First-principles data

We ran transition-state theory on rev-vdW-DF2//r²SCAN+rVV10 on bis(ethylbenzene)molybdenum adsorbed on a-Si<sub>3</sub>N<sub>4</sub> with an areal density of 4.3 per nm² for NH<sub>2</sub> and 4.3 per nm² for NH (1.16 nm² cell, gas at 10 Pa) (remark: not checked against measurements; a structure isn't fully relaxed; crowded by its periodic images; one patch of a glass that a learned potential made; the slab has a lower form) and found that its log10 of the equilibrium fractional coverage by the intact molecule, ignoring reactions (250 °C) is -6.3.
We ran rev-vdW-DF2 on the reaction RuO4* → RuO3* + O* on Ru(0001) (remark: this method puts whole depositions too far uphill) and found that its reaction energy (each species adsorbed separately) is -1.22 eV.
When Ag migration by the vacancy mechanism in TiC (Fm-3m) (on Ti's site, paired with a vacancy of Ti) is calculated with PBEsol on r²SCAN geometries (remark: the same calculation in r2SCAN missed its lab check; a lower path may be missing), the activation energy of diffusion at a fixed vacancy concentration is 3.59 eV.
We ran B3LYP-D4/C-PCM on the aqueous cleavage of the Si-N bond of SiF3-NHSiH3 (a cluster model of silicon nitride) by NH2OH (by its O) (3 further explicit waters, etchant at 1 mol/L, associative path) (remark: this method missed its lab check; another path, with a much lower barrier, may be taken instead; ωB97M-V's Si-N barriers are far below those from measured etch rates) and found that its Gibbs energy rise at 25 °C (between the two points that set ωB97M-V's barrier) is 40.8 kJ/mol.
We ran RPBE on rescaled r²SCAN geometries on a free-standing 1.83 nm thick (111) film of TiN (Fm-3m) (15 atomic layers, both faces Ti-terminated) and found that its largest atomic magnetic moment is 0.44 μB, its lowest atomic magnetic moment (negative if opposed to the largest) is -0.08 μB and its net sum of the atomic magnetic moments (per 15-atom cell) is 0.72 μB.
When MoBr<sub>3</sub> on the Si-terminated (110) surface of Mo<sub>3</sub>Si is calculated with rev-vdW-DF2 (remark: this method missed its lab check on binding energies), the harmonic free energy of adsorption at 10 Pa (200 °C) is -3.16 eV, the harmonic free energy of adsorption at 10 Pa (300 °C) is -2.86 eV and the harmonic free energy of adsorption at 10 Pa (400 °C) is -2.58 eV.
We ran LAK on r²SCAN geometries on an H atom (neighbours In at 1.80 Å (which has 4 O), In at 2.29 Å (5 O); nearest O at 2.64 and 2.67 Å) at an O vacancy holding two H (charge +2; as one H on metal and a hydroxyl; the missing O was bonded to 2 In, 1 Ga and 1 Zn; nearest metals In at 1.6 Å, Ga at 2.4 Å, In at 2.5 Å, Zn at 2.8 Å and In at 3.7 Å) in amorphous In-Ga-Zn oxide (In:Ga:Zn = 4:1:1) (remark: such values missed their lab check, which had only other elements; a learned potential made the glass) and found that its quadrupole coupling C_Q of ²H is 0.052 MHz and its field-gradient asymmetry η is 0.19.
We ran r2SCAN on an O vacancy (charge +1; the missing O was bonded to 1 In and 3 Zn; nearest metals Zn at 1.7 Å, Zn at 1.9 Å, In at 2.1 Å, Zn at 2.5 Å and Ga at 3.6 Å) in In-Ga-Zn oxide (amorphous, 1:1:4 metal atomic ratio) (remark: not checked against measurements; a learned potential made the glass; it may ionize in a larger cell; this form is never the stable one in HSE06) and found that its standard deviation of the whole ESR pattern from In, Ga and H hyperfine splittings is 41.8 mT, its standard deviation of the whole ESR pattern from In, Ga and H hyperfine splittings (without the nucleus that adds most) is 5.7 mT and its participation ratio of the spin (as a share of a cell of about 160 atoms) is 0.090.
When the O self-interstitial next to the O self-interstitial in alpha-Al<sub>2</sub>O<sub>3</sub> (R-3c) (in its lowest form at each charge) is calculated with r2SCAN (remark: not checked against measurements), the relaxation volume (charge 0) is 25.2 Å³, the slope of the formation energy with tensile biaxial strain in the (001) plane (charge 0) is -321 meV/%, the slope of the formation energy with tensile strain under uniaxial stress along [100] (charge 0, minimum over orientations) is -125 meV/% and the slope of the formation energy with tensile strain under uniaxial stress along [100] (charge 0, maximum over orientations) is -108 meV/%.
When the gas-phase reaction GeF4(OMe2) → GeF4 + Me2O is calculated with ωB97M-V//PBE0-D3(BJ) (remark: not checked against measurements), the bond dissociation enthalpy at 298 K is 45.4 kJ/mol, the Gibbs energy of reaction at 298 K and 1 bar is 2 kJ/mol, the Gibbs energy of reaction at 500 K and 1 bar is -28 kJ/mol and the Gibbs energy of reaction at 700 K and 1 bar is -58 kJ/mol.
When H transfer to the surface, AlH<sub>2</sub>(N(CH<sub>3</sub>)<sub>2</sub>)* → AlH(N(CH<sub>3</sub>)<sub>2</sub>)* + H*, on Al/Ir-terminated IrAl(110) is calculated with optB88-vdW//rev-vdW-DF2 (remark: the same calculation in rev-vdW-DF2 missed its lab check; a bond is so stretched that an adsorbate may be little more than its pieces), the activation barrier from the adsorbed reactant is 0.15 eV.
We ran PBE0-D3(BJ) on gaseous AlF3(NH3) and found that its dipole moment is 6.26 D, its HOMO energy is -10.42 eV, its calculated HOMO-LUMO gap is 9.27 eV, its zero-point energy is 123.6 kJ/mol, its standard entropy at 298 K is 336 J/(mol K) and its harmonic wavenumber of the strongest infrared band is 886 cm-1.